First-principles data

wurtz-stannite Li2CdGeO4
functional: r²SCAN + SOC
valence spin splitting: 0.00 meV
conduction spin splitting: 0.00 meV

LiScPo2 in P-3m1, #164
functional: HSE
calculated least direct gap: 1.73 eV
calculated band gap with spin-orbit coupling: 0.08 eV
calculated least direct gap with spin-orbit coupling: 0.82 eV